Simulation summary

At the PET-MAD-S 1.6+D3(BJ) (machine-learned potential) level, Cl4Po3Te in Cm, no. 8 shows a G_VRH of 10.20 GPa, a VRH-averaged elastic modulus E of 25.65 GPa, an ω_max(Γ) of the simulation cell of 267.4 cm-1 and a Hill-averaged Poisson ratio of 0.257. According to MACE-MPA-0 (machine-learned potential), O3Sr in Aea2, no. 41 (remark: doubtful: it relaxed to a cell whose proportions differ from the given one's by over 8%) has a G_VRH of 19.18 GPa, a VRH-averaged elastic modulus E of 52.08 GPa, a Hill-averaged Poisson ratio of 0.358, a polycrystalline longitudinal sound velocity of 4.768 km s⁻¹, a v_t (polycrystal) of 2.245 km s⁻¹ and a Debye temperature derived from elastic moduli of 306.4 K. According to PET-OMat-S (machine-learned potential), KNaP2Zn2 in P4mm, no. 99 has a G_VRH of 16.60 GPa, a VRH-averaged elastic modulus E of 40.51 GPa, an elastic constant C11 of 78.73 GPa, an elastic constant C12 of 15.91 GPa, an elastic constant C13 of 14.42 GPa and an elastic constant C33 of 19.34 GPa. According to MACE-MPA-0 (machine-learned potential), CrNi4 in I4/m, no. 87 has a G_VRH of 99.92 GPa, a VRH-averaged elastic modulus E of 257.8 GPa, an elastic constant C11 of 312.2 GPa, an elastic constant C12 of 134.3 GPa, an elastic constant C13 of 165.5 GPa and an elastic constant C33 of 285.3 GPa. According to PET-OMat-S (machine-learned potential), FeMn2Zn in P4/mmm, no. 123 (remark: doubtful: it relaxed to a cell whose proportions differ from the given one's by over 8%) has a G_VRH of 55.60 GPa, a VRH-averaged elastic modulus E of 137.1 GPa, an elastic constant C11 of 128.6 GPa, an elastic constant C12 of 70.04 GPa, an elastic constant C13 of 73.65 GPa and an elastic constant C33 of 91.34 GPa. At the PET-OMat-S (machine-learned potential) level, LaO2SSc in P4mm, no. 99 shows a G_VRH of 36.19 GPa, a VRH-averaged elastic modulus E of 95.76 GPa, an elastic constant C11 of 177.7 GPa, an elastic constant C12 of 60.77 GPa, an elastic constant C13 of 64.55 GPa and an elastic constant C33 of 103.6 GPa. According to PET-OMAD-S (machine-learned potential), TiSiC2 in Pmn21 has a G_VRH of 50.68 GPa, a VRH-averaged elastic modulus E of 138.4 GPa, a Hill-averaged Poisson ratio of 0.365, a polycrystalline longitudinal sound velocity of 8.170 km s⁻¹, a v_t (polycrystal) of 3.765 km s⁻¹ and a Debye temperature derived from elastic moduli of 557.8 K. At the EAM (force field) level, Ni3Pd3Ti2 in C222, no. 21 shows a G_VRH of 25.13 GPa, a VRH-averaged elastic modulus E of 70.91 GPa, an ω_max(Γ) of the simulation cell of 293.0 cm-1, an energy relative to the composition-weighted average of TiPd3 and TiNi3 in their I4/mmm forms of 39.52 meV atom⁻¹, a Hill-averaged Poisson ratio of 0.411 and a polycrystalline longitudinal sound velocity of 4.403 km s⁻¹. At the rVV10 level, La2TeSeS in P2/m shows a G_VRH of 10.60 GPa, a VRH-averaged elastic modulus E of 28.38 GPa, an ω_max(Γ) of the simulation cell of 209.2 cm-1, an energy relative to the composition-weighted average of La2Te2S and La2Se2S in their R-3m forms of 2.366 meV atom⁻¹ and a Hill-averaged Poisson ratio of 0.339. At the PET-MAD-S 1.6 (machine-learned potential) level, AgPbSeI in R3m shows a G_VRH of 8.39 GPa, a VRH-averaged elastic modulus E of 23.41 GPa, an elastic constant C11 of 49.20 GPa, an elastic constant C12 of 34.74 GPa, an elastic constant C13 of 29.97 GPa and an elastic constant C33 of 49.80 GPa. At the PBEsol level, Cu2S2Sc2SeTe in Cm, no. 8 shows a G_VRH of 32.11 GPa, a VRH-averaged elastic modulus E of 82.56 GPa, an ω_max(Γ) of the simulation cell of 311.2 cm-1, an energy relative to the composition-weighted average of ScCuSSe and ScCuSTe in their C2/m forms of 11.69 meV atom⁻¹, a Hill-averaged Poisson ratio of 0.285 and a polycrystalline longitudinal sound velocity of 4.595 km s⁻¹. According to SG4, Ga4In2PSb5 in P3m1, no. 156 has a G_VRH of 24.82 GPa, a VRH-averaged elastic modulus E of 63.92 GPa, an elastic constant C11 of 84.53 GPa, an elastic constant C12 of 33.96 GPa, an elastic constant C13 of 28.72 GPa and an elastic constant C33 of 99.99 GPa.